| compound | space group | method | density of states within about 0.2 eV of the Fermi level [states/eV per atom] |
|---|---|---|---|
| CaCu2Ga2Sc | P-3m1 | vdW-DF3-opt2 | 0.477 |
| SbSrZr | I4/mmm | LDA | 0.984 |
| HfNTi | P4/nmm | LDA | 0.586 |
| LaSbSc | I4/mmm | WC | 1.520 |